r2SCAN meta-GGA predicts that NaO<sub>3</sub>RbTi in #15 has an elastic stiffness constant C<sub>46</sub> of -0.9 GPa.
r2SCAN meta-GGA gives MoPtTi<sub>3</sub> in #63 an elastic stiffness constant C<sub>44</sub> of 76.4 GPa, an elastic stiffness constant C<sub>55</sub> of 119 GPa and an elastic stiffness constant C<sub>66</sub> of 79.2 GPa.
r2SCAN meta-GGA predicts that FeGa<sub>2</sub>Ru<sub>3</sub> in #123 has an elastic stiffness constant C<sub>11</sub> of 331 GPa, an elastic stiffness constant C<sub>12</sub> of 174 GPa, an elastic stiffness constant C<sub>13</sub> of 180 GPa, an elastic stiffness constant C<sub>33</sub> of 339 GPa, an elastic stiffness constant C<sub>44</sub> of 138 GPa and an elastic stiffness constant C<sub>66</sub> of 140 GPa.
r2SCAN meta-GGA gives Ba<sub>2</sub>Cu<sub>4</sub>O<sub>8</sub>Tm in #65 an elastic stiffness constant C<sub>44</sub> of 18.0 GPa, an elastic stiffness constant C<sub>55</sub> of 86.3 GPa and an elastic stiffness constant C<sub>66</sub> of 58.0 GPa.